Simulation summary

We ran r²SCAN on Ti₃SrBa₃GeO₁₂ in #4 and found that its density is 6.09 g cm⁻³ and its energy of cohesion is 6.16 eV atom⁻¹. We ran r²SCAN on SrIn in Pm-3m and found that its density is 5.03 g cm⁻³, its formation energy with respect to competing phases is 24 meV/atom, its energy of cohesion is 2.64 eV atom⁻¹ and its DOS at the Fermi level is 0.51 per eV per atom. When La2SnSbTe2 in P-4m2 is calculated with r²SCAN, the density is 6.76 g cm⁻³, the formation energy with respect to competing phases is 44 meV/atom, the energy of cohesion is 4.41 eV atom⁻¹ and the DOS at the Fermi level is 0.49 per eV per atom. When Sn₂ScRbO₆ in #12 is calculated with r²SCAN, the density is 5.08 g cm⁻³, the formation energy with respect to competing phases is 1 meV/atom and the energy of cohesion is 5.19 eV atom⁻¹. We ran r²SCAN on ZrVO₇P in #148 and found that its density is 3.07 g cm⁻³, its formation energy with respect to competing phases is -4 meV/atom and its energy of cohesion is 6.24 eV atom⁻¹. When cubic BZO is calculated with r²SCAN, the density is 6.18 g cm⁻³, the formation energy with respect to competing phases is -52 meV/atom and the energy of cohesion is 6.85 eV atom⁻¹. Measurements on it find a density of 6.232 g/cm³ (perovskite type, X-ray cell volume). We ran r²SCAN on Li₇Si₂ in #164 and found that its density is 1.31 g cm⁻³, its formation energy with respect to competing phases is 18 meV/atom, its energy of cohesion is 2.50 eV atom⁻¹ and its DOS at the Fermi level is 0.24 per eV per atom. In the lab, Li7Si2 (Pbam) shows a density of 1.292 g/cm³. When Li₂CsBN₂ in #139 is calculated with GGA-PBEsol, the density is 3.86 g cm⁻³. We ran vdW-DF-cx on InY₂Te₆ in #139 and found that its density is 6.36 g cm⁻³, its formation energy with respect to competing phases is 77 meV/atom and its DOS at the Fermi level is 0.18 per eV per atom. We ran r²SCAN on CdBa₄ in #139 and found that its density is 3.99 g cm⁻³. When stannite Cu2HgGeTe4 in I-42m is calculated with r2SCAN+rVV10, the density is 6.71 g cm⁻³, the formation energy with respect to competing phases is 0 meV/atom, the energy of cohesion is 3.01 eV atom⁻¹ and the DOS at the Fermi level is 0.03 per eV per atom. In experiments on Cu2HgGeTe4 (I-42m), the density is 6.783 g/cm³ (stannite, 300 K, X-ray). We ran r²SCAN on germylrubidium in #11 and found that its density is 2.83 g cm⁻³, its formation energy with respect to competing phases is -36 meV/atom and its energy of cohesion is 2.52 eV atom⁻¹. When Sb₂TeI in #166 is calculated with rev-vdW-DF2, the density is 5.89 g cm⁻³, the formation energy with respect to competing phases is 13 meV/atom and the DOS at the Fermi level is 0.01 per eV per atom. When Co₂TiP₆ in #14 is calculated with GGA-PBEsol, the density is 4.72 g cm⁻³ and the DOS at the Fermi level is 0.49 per eV per atom. When Al₂Ni₂Ge in #164 is calculated with r²SCAN, the density is 6.00 g cm⁻³, the energy of cohesion is 4.54 eV atom⁻¹ and the DOS at the Fermi level is 0.244 per eV per atom. We ran r²SCAN on Li₂Si₃B₂O₁₀ in #122 and found that its density is 2.73 g cm⁻³, its formation energy with respect to competing phases is 71 meV/atom and its energy of cohesion is 6.15 eV atom⁻¹. When ScSF in C2/m is calculated with r2SCAN+D4, the density is 3.02 g cm⁻³. We ran r2SCAN+rVV10 on mercury(II) iodate in #14 and found that its density is 6.67 g cm⁻³, its formation energy with respect to competing phases is 15 meV/atom and its energy of cohesion is 2.69 eV atom⁻¹. When delta-TiH2 in Fm-3m is calculated with r²SCAN, the density is 3.88 g cm⁻³, the formation energy with respect to competing phases is -60 meV/atom, the energy of cohesion is 3.65 eV atom⁻¹ and the DOS at the Fermi level is 0.48 per eV per atom. Measurements on it find a density of 3.738 g/cm³ (fcc, X-ray density). Measurements on TiH2 (phase not stated) find a cohesive energy of 3.59 eV per atom. We ran r²SCAN on Cs₂BrClF₈ in #71 and found that its density is 3.86 g cm⁻³, its formation energy with respect to competing phases is 23 meV/atom and its energy of cohesion is 2.57 eV atom⁻¹. We ran r2SCAN+rVV10 on SnBr₂Cl₄ in #1 (no spin) and found that its density is 3.11 g cm⁻³ and its energy of cohesion is 2.48 eV atom⁻¹. When SnCsS₃ in #2 is calculated with r2SCAN+rVV10, the density is 3.82 g cm⁻³, the formation energy with respect to competing phases is -13 meV/atom and the energy of cohesion is 3.57 eV atom⁻¹. Experimentally, it has a density of 3.78 g/cm³ (triclinic, single crystal, calculated from X-ray cell). We ran r²SCAN on Sn₂Na₂O₃ in #1 and found that its density is 4.43 g cm⁻³, its formation energy with respect to competing phases is 112 meV/atom and its energy of cohesion is 3.99 eV atom⁻¹. We ran r2SCAN+rVV10 on ordered K₀.₅Na₀.₅SnBr₃ in #146 and found that its density is 3.73 g cm⁻³, its formation energy with respect to competing phases is 53 meV/atom and its energy of cohesion is 3.01 eV atom⁻¹. We ran r2SCAN+D4 on AgNO3·H2O in P1 and found that its density is 3.54 g cm⁻³ and its formation energy with respect to competing phases is 19 meV/atom. When Sn₃Sr₅TeBr₁₄ in #44 is calculated with r²SCAN, the density is 4.67 g cm⁻³, the formation energy with respect to competing phases is 40 meV/atom and the energy of cohesion is 3.50 eV atom⁻¹. We ran DFT-LDA on LuRu in Pm-3m and found that its density is 13.37 g cm⁻³ and its DOS at the Fermi level is 0.96 per eV per atom. We ran r²SCAN on AlGaCu in #99 and found that its density is 5.82 g cm⁻³, its formation energy with respect to competing phases is 64 meV/atom, its energy of cohesion is 3.55 eV atom⁻¹ and its DOS at the Fermi level is 0.21 per eV per atom. When Cs2CrSnBr6 in P4/mmm is calculated with r2SCAN+rVV10, the density is 4.47 g cm⁻³, the formation energy with respect to competing phases is 48 meV/atom and the energy of cohesion is 3.15 eV atom⁻¹. When LaRh2Si2 in I4/mmm is calculated with r²SCAN, the density is 7.55 g cm⁻³, the formation energy with respect to competing phases is -63 meV/atom, the energy of cohesion is 5.96 eV atom⁻¹ and the DOS at the Fermi level is 0.50 per eV per atom. We ran r2SCAN+D4 on gallium monochloride in #63 and found that its density is 3.65 g cm⁻³. When ordered PCl₁.₅I₁.₅ in #157 is calculated with rev-vdW-DF2, the density is 3.00 g cm⁻³.